Computed values

*CH3OH → *CH3O + *H on C2H5*-precovered Ru(10-15), 5.9 C2H5* nm⁻², 1.35 nm² cell
functional: r²SCAN+rVV10//rev-vdW-DF2
remark: the same calculation in rev-vdW-DF2 missed its lab check on clean surfaces' barriers; the layer rearranges into a higher form than its reference, and a lower one may exist; the layer rearranges into a lower form than its reference; the layer has a lower arrangement that the search missed; the search may have missed a lower arrangement of the layer
reverse activation barrier from the separately adsorbed products: 1.13 eV

SiH3Cl* → SiH3* + Cl* on the Si-terminated Mo3Si(110) surface with 3.7 N(CH3)2/nm² preadsorbed, 1.35 nm² cell
functional: r²SCAN+rVV10//rev-vdW-DF2
remark: the same calculation in rev-vdW-DF2 missed its lab check on clean surfaces' barriers; the layer rearranges into a higher form than its reference, and a lower one may exist; the search may have missed a lower arrangement of the layer
reverse activation barrier from the separately adsorbed products: 0.08 eV
saddle-point energy with respect to the gaseous reactant: -1.01 eV
transition-state energy relative to that on the clean surface, both referenced to the gas phase: 0.45 eV